Computed values

Crystal  Space group  System  Theory  Remark  Result
a-In–Ga–Zn–O with cation ratio In:Ga:Zn = 1:2:1  -  O atom (bonded to 1 In, 1 Ga and 1 Zn; 2.81 Å from the defect) at an O vacancy holding one H (charge +1; as H on metal; the missing O was bonded to 3 Ga; nearest metals Ga at 1.9 Å, Ga at 2.3 Å, Ga at 2.3 Å, Zn at 2.5 Å and Ga at 3.4 Å)  HSE06 on r2SCAN geometries  such values missed their lab check; a learned potential made the glass  quadrupole coupling C_Q of ¹⁷O 5.90 MHz
5-layer stack of WSe2 in AbA BcB AbA BaB CbC stacking  -  stacking listed bottom to top, anions in uppercase  rev-vdW-DF2  not checked against measurements  mean electrostatic potential at layer 2's atoms minus layer 1's (from the bottom) -40.7 mV; mean electrostatic potential at layer 3's atoms minus layer 2's (from the bottom) 50.6 mV; mean electrostatic potential at layer 4's atoms minus layer 3's (from the bottom) 1.6 mV; mean electrostatic potential at layer 5's atoms minus layer 4's (from the bottom) 41.8 mV
methylated amorphous SiO2 as a model for SiOCH, with 2.8 Si–CH3 nm⁻² and 1.4 OH nm⁻²  -  reaction benzotriazole → C6H4N3* + H* (by N-H scission, opening one of the surface's Si-O bonds), supercell area of 1.45 nm²  ωB97M-V//r2SCAN+rVV10  not checked against measurements; one patch of a glass that a learned potential made; the slab may have a lower form  reaction energy (from the separated reactants to the adsorbed products) 0.76 eV
bare, unpassivated amorphous InGaZnO4  -  intact adsorbed HfCl4, 0.86 nm⁻² coverage  r2SCAN on r2SCAN+rVV10 geometries  one small patch, and a learned potential made the glass  shift of the vacuum level by the adsorbate (relative to the adsorbate-free surface) 0.42 eV
SiGe  F-43m  Ge primary knock-on atom (PKA), T = 0 K, N = 144 atoms, CN = 4 (Si), PKA direction [-0.08 -1 -0.75], 33° off the PKA→Si bond vector, impact parameter b = 0.6 Å to Ge 3.9 Å ahead  r2SCAN molecular dynamics  -  greatest kinetic energy of any other atom (after a recoil of 6.91 eV) 1.7 eV; greatest kinetic energy of any other atom (after a recoil of 8.29 eV) 2.1 eV; greatest kinetic energy of any other atom (after a recoil of 9.95 eV) 2.5 eV; greatest kinetic energy of any other atom (after a recoil of 11.9 eV) 3.0 eV; greatest kinetic energy of any other atom (after a recoil of 14.3 eV) 3.5 eV; greatest kinetic energy of any other atom (after a recoil of 15.7 eV) 3.8 eV
aqueous cleavage of the P-O bond of [PH(O)2-OCH2CH3]⁻ by acid hydrolysis with H3O⁺  -  direct reaction in 1 M etchant without forming an adduct, 3 extra explicit solvent waters  ωB97M-V/SMD//B3LYP-D4  this method missed its lab check  Gibbs energy barrier at 25 °C (largest rise from the reactants or any minimum reached first) 103.2 kJ/mol; log10 of the Eyring rate per bond in s⁻¹ (25 °C, 1 mol/L of etchant) -5.3; log10 of the second-order Eyring rate constant per bond in L mol⁻¹ s⁻¹ (25 °C, dilute limit) -5.3
the third transition state in the aqueous cleavage of the Si-O bond of SiF3-OGe(OH)3 (a cluster model of SiGe's oxide) by water  -  3 further explicit waters, in pure water, associative path; at this point: H transfer  B3LYP-D4/C-PCM  -  Si-O distance (bond to the leaving group) 1.792 Å; magnitude of the imaginary frequency 528 cm-1
adsorbed MoO2I2 on Si-terminated Mo5Si3(110)  -  -  rev-vdW-DF2  this method missed its lab check on binding energies  harmonic free energy of adsorption at 10 Pa (200 °C) -1.96 eV; harmonic free energy of adsorption at 10 Pa (300 °C) -1.66 eV; harmonic free energy of adsorption at 10 Pa (400 °C) -1.37 eV
clean Cu(111)  -  dichlorobis(cyclopentadienyl)hafnium adsorbed on a full inhibitor layer of butanethiol (bound by BuSH → C4H9S* + ½ H2; 6.1 per nm²), less one molecule per cell,, supercell area of 1.48 nm²  optB88-vdW//r2SCAN+rVV10  not checked against measurements  molecular adsorption energy (negative if bound) -0.83 eV
aluminum-doped TiO2 anatase with interstitial hydrogen (2 Al in place of Ti and 2 H_int in 8 formula units)  -  lowest-energy config. found, stress σ = 0, s.g. P21, ideal anatase axes a ≤ b  r2SCAN+rVV10  not checked against measurements  lattice constant a 3.719 Å; lattice constant b 3.719 Å; lattice constant c 9.572 Å; volume per formula unit 33.10 Å³; largest deviation of a cell angle from 90° 0.3 degrees
In-Zn-O in the amorphous phase (In:Zn at. ratio 1:5)  -  O atom (of those within 4 Å) whose 1s level changes most at an O vacancy holding one H (charge +1)  HSE06 ΔSCF on r2SCAN geometries  not checked against measurements; a learned potential made the glass; some sites include a lasting rearrangement of the glass  scatter (1σ) of the core-level O 1s binding-energy shift (over 6 sites) 0.52 eV
electron-induced loss of a singly charged bromine cation from gas-phase FeBr2(CO) leaving neutral FeBr(CO) and 2 free electrons  -  -  B2GP-PLYP-D3(BJ)//ωB97X-D3(BJ)  not checked against measurements  thermochemical threshold energy at 0 K 14.35 eV
CsCl-structured IrAl(110) on both sides of 7.9 O atoms per square nanometre  -  stack order bottom → top, close-packed rows ∥  DFT (r2SCAN)  an idealized interface; a lower structure may exist  net Bader charge per area of the O -13.3 e/nm²
O_i defect in amorphous In-Ga-Zn oxide, cation ratio In:Ga:Zn = 1:4:1  -  at a site where it rests at charge 0 as a peroxide ion, with O bonded to Ga at 2.06 Å, In at 2.26 Å, Zn at 2.29 Å, and O bonded to Ga at 1.97 Å, In at 2.17 Å  hybrid DFT (HSE06)  a learned potential made the glass; not checked against measurements, and a related check on crystals missed; a single hole may be bound too weakly; one site in one model  transition level below conduction band (0/-1) 0.44 eV; transition level below conduction band (-1/-2) 1.82 eV; transition level above valence band (0/-1) 2.76 eV; transition level above valence band (-1/-2) 1.38 eV
the reaction Ti(NH2)I2* → Ti(NH)I2* + H* on N/Ti-terminated TiN(100)  -  -  RPBE//rev-vdW-DF2  -  activation barrier from the adsorbed reactant 1.01 eV
Ga_Zn substitutional defect at the 180° DW on (11-20) in wz-ZnO  -  armchair inversion domain boundary, charge state +1, one defect per 116 Å² of wall area  r2SCAN on r2SCAN+rVV10 geometries  not checked against measurements; uncorrected for its images' field, which can attract the wall  binding energy to the wall (positive if they attract) 0.033 eV; size of its energy difference between the two domains 0.001 eV
H_i near the interface of Al0.25Ga0.75N grown pseudomorphically on GaN(0001)  -  5.0 Å into the Al0.25Ga0.75N from interface 1, the Ga face, (0001), of GaN against Al0.25Ga0.75N, bonded to 1 Ga + 1 N at charge +1, bonded to 1 Al + 2 Ga at charge -1  hybrid DFT (HSE06)  one site in one model; shallow levels aren't counted  stable charge with the Fermi level at the VBM of GaN 1 e; stable charge with the Fermi level at the CBM of GaN -1 e
ruthenium adatom on nickel (111)  -  -  RPBE  the same calculation in r2SCAN+rVV10 missed its lab check on metal adatoms  adsorption energy from the free atom (negative if bound) -3.971 eV
unsupported 6-cation-layer (001) slab cleaved from ferroelectric o-HfO2 (Pca21)  -  polar c axis, 1 HF adsorbed on each surface per 26 Å² cell, surfaces labeled by the as-cut polarization  HSE06 on r2SCAN+rVV10 geometries  not checked against measurements; the film left that phase as it relaxed, and what it became depends on the search; sensitive to the arrangement of H  vacuum level at the polarization's positive face minus that at its negative face 1.11 eV
elementary step Ni(CH3CH(CH3)NC(CH2)NCH(CH3)CH3)_ad → Ni_ad + CH3CH(CH3)NC(CH2)NCH(CH3)CH3_ad on silicon-terminated NiSi2(111)  -  -  RPBE//rev-vdW-DF2  this method puts whole depositions too far uphill  reaction energy (each species adsorbed separately) -0.09 eV
reaction Rh(acac)(CO)2* → Rh(CH3C(O)CHC(CH2)O)(CO)2* + H* on Si-terminated MnP-type RhSi(011) (axes b < a < c)  -  acac: acetylacetonate  harmonic transition-state theory on r2SCAN+rVV10//rev-vdW-DF2  the same calculation in rev-vdW-DF2 missed its lab check on barriers  log10 of the forward rate constant in s⁻¹ (200 °C) 10.5; log10 of the forward rate constant in s⁻¹ (300 °C) 10.9; log10 of the forward rate constant in s⁻¹ (400 °C) 11.2; log10 of the backward rate constant in s⁻¹ (300 °C, per site at unit coverages) 9.5; log10 of the reaction probability per collision from the gas (300 °C) 0.0
amorphous In-Ga oxide (In:Ga = 1:1)  -  In atom (bonded to 7 O; to 6 O without the defect; 3.91 Å from the defect) at an O vacancy (charge +2; the missing O was bonded to 3 In and 1 Ga; nearest metals Ga at 2.0 Å, In at 2.3 Å, In at 2.5 Å, In at 2.7 Å and In at 3.3 Å)  DFT (r2SCAN)  such values missed their lab check, which had only other elements; a learned potential made the glass  quadrupole coupling C_Q of ¹¹⁵In -187 MHz; field-gradient asymmetry η 0.13
ferroelectric orthorhombic (Pca2_1) Hf0.5Zr0.5O2(111) sandwiched between short-circuited Pd(111) electrodes  -  6 cation planes thick, ordered alloy, fcc Pd strained to fit the film, abrupt single-domain model, polarization counted from cubic fluorite, at the interface that the polarization points away from  r2SCAN+rVV10  not checked against measurements  distance from the film's outermost cations to the electrode's first plane 2.96 Å; buckling of the electrode's first plane 0.17 Å; Bader charge of the nearer half of the electrode 0.65 e/nm²; mean Bader charge of the film's outermost O -1.23 e; greatest height of the film's O beyond its outermost cations 1.07 Å
calcium-doped wurtzite ZnO (4.17% of cation sites)  -  stress-free, Zn46Ca2O48 SQS supercell, one configuration  r2SCAN+rVV10  -  mean Bader charge of Zn 1.29 e; mean Bader charge of Ca 1.54 e; mean Bader charge of O -1.30 e
interstitial O atom in a symmetric Mo(110)/amorphous Al2O3/Mo(110) structure  -  distance 3.8 Å to the electrode's outermost atomic plane, interface 1, in the a-Al2O3 layer, 8.9×10¹³ cm⁻²  DFT (r2SCAN)  one site in one model; includes another atom's leaving its site  number of Bader electrons that the electrode gains from the defect -1.37; Bader charge of the O atom -1.73 e; length of the O atom's shortest bond, to Al 1.76 Å
reaction CH2CH(CH2)O* + O* → CH2CH(CH)O* + OH* on the Rh(211) surface  -  -  r2SCAN+rVV10//rev-vdW-DF2  the same calculation in rev-vdW-DF2 missed its lab check; the slab's lower magnetic state isn't used  activation barrier from the separately adsorbed reactants 1.27 eV
clean Ru(0001)  -  Si atom (bonded to N and 3 C) of intact adsorbed SiMe3(NMe2), 0.99 nm⁻² coverage  r2SCAN ΔSCF on r2SCAN+rVV10 geometries  not checked against measurements; the hole is probably overscreened in this small cell  core-level Si 2p3/2 binding-energy shift (relative to Si bonded to N and 3 C in gaseous SiMe3(NMe2), after adding the adsorbate-free surface's work function) 0.34 eV; final-state (screening) part of the Si 2p3/2 shift (relative to Si bonded to N and 3 C in gaseous SiMe3(NMe2), after adding the adsorbate-free surface's work function) -1.84 eV
gaseous Ti(C5Me5)(OMe)2  -  name: dimethoxo(pentamethylcyclopentadienyl)titanium  B2GP-PLYP-D3(BJ)//ωB97X-D3(BJ)  not checked against measurements; a ground state's spin is unsure; more diffuse functions might bind the anion more; the ion is at best metastable  adiabatic electron affinity -0.10 eV; anion vertical detachment energy 0.03 eV
reaction Rh(acac)(CO)2(g) + 2 Al(CH3)2Cl(g) → RhAl(s) + Al(CH3)Cl2(g) + CH3CCC(CH3)O(g) + C2H2(g) + 3 CO(g) + 4 H2(g)  -  acac: acetylacetonate  RPBE//rev-vdW-DF2  this method missed its lab check, putting depositions too far uphill  electronic reaction energy 6.12 eV; reaction free energy with each gas at 1 bar (200 °C) 0.77 eV; reaction free energy with each gas at 1 bar (300 °C) -0.14 eV; reaction free energy with each gas at 1 bar (400 °C) -1.05 eV
the aqueous conversion of [Cd(C6H4O2)(H2O)3] (distorted square pyramidal, singlet, ligand bound by 2 phenolic O) to [Cd(C6H5O2)(OH)(H2O)3] (trigonal bipyramidal, singlet, ligand bound by 1 phenolic O, protonated at phenolic O)  -  balanced by liquid water; ligand, in any protonation state: catecholate  ωB97M-V/SMD//B3LYP-D4 with no outer waters  not checked against measurements  standard Gibbs energy change at 25 °C 19.6 kJ/mol
gas-phase reaction GaMe3 → GaMe2 + Me  -  -  PBE0-D3(BJ)  not checked against measurements  bond dissociation enthalpy at 298 K 307.4 kJ/mol; reaction entropy at 298 K and 1 bar 155 J/(mol K)
clean (010)-oriented NiSi surface (Pnma convention, b shorter than a and c)  -  B atom (bonded to 4 H and B, and to 2 Ni of the surface) of intact adsorbed B2H6, 0.89 nm⁻² coverage  r2SCAN ΔSCF on r2SCAN+rVV10 geometries  its lab check passed, but had no case like this; the thin slab distorts; the surface is metastable, as it has a lower form; at best metastable, as a reacted form is lower; a bond of the surface opens  core-level B 1s binding energy (from the Fermi level, calibrated to one measured line) 190.40 eV